DFT (PBEsol) gives AlGa3N4 (P-43m) a directionally averaged lattice thermal conductivity κ<sub>L</sub> at 300 K of 118.2 W/m-K and an orientation-averaged phonon thermal conductivity at 300 K for isotopically pure material of 130.9 W/m-K.
hybrid DFT (HSE06) gives TaW<sub>3</sub> (P4/mmm, tetragonal) an E<sub>form</sub> of -0.09 eV per atom.